Simulation summary

| Compound | Symmetry | Case | Method | Result |
|---|---|---|---|---|
| Fe$_{15}$Co$_{12}$Cu$_{2}$Ga$_{3}$ | P4/mmm | (001) facet | RPBE | adsorption energy of whole N2 in RPBE -0.31 eV |
| Mo$_{2}$SiSe$_{4}$S$_{2}$ | Pc | interstitial hydrogen atom | the study of a defect (r²SCAN+rVV10, against HSE06's band edges) | defect's formation energy in mid-gap, under the growth that favours it 1.83 eV |
| Sb$_{2}$O(SO$_{4}$)(TeO$_{3}$) | P$\bar{1}$ | - | r²SCAN | formation energy -1.36 eV/atom |
| ScMgCu$_{4}$ | F$\bar{4}$3m | (210) facet | r²SCAN | surface energy 1.68 J/m2 |
| Bi$_{2}$Cu$_{4}$O$_{5}$ | C2 | - | r²SCAN | density 7.92 g/cm³; energy above competing phases 51 meV/atom; cohesive energy 3.95 eV/atom |
| Co$_{5}$Ni$_{2}$ | C2/m | - | r²SCAN | calculated band gap 0.00 eV |
| Ba2Sr2NiFeMo2O12 | Pmmm | - | r²SCAN+U | density 6.13 g/cm³; energy above competing phases 16 meV/atom |
| Ta$_{4}$C$_{3}$Sb$_{2}$ | P$\bar{3}$m1 | - | r²SCAN+rVV10 | density 11.83 g/cm³; energy above competing phases 71 meV/atom; cohesive energy 7.40 eV/atom; states at Fermi level 0.40 per eV per atom |
| Sc$_{2}$(CO$_{3}$)$_{3}$ | R32 | - | r²SCAN | formation energy -2.28 eV/atom |
| Sr₂CrRuO₈ | No. 119 | - | r²SCAN | shear modulus 19 GPa; Young's modulus 52 GPa |
| ordered NiGe$_{0.25}$Si$_{1.75}$ | P$\bar{4}$3m | - | PBEsol | density 5.24 g/cm³; energy above competing phases 25 meV/atom; states at Fermi level 0.32 per eV per atom |
| phenacite-type LiZnAsO$_{4}$ | - | - | r²SCAN | density 3.94 g/cm³; energy above competing phases -28 meV/atom; cohesive energy 4.24 eV/atom |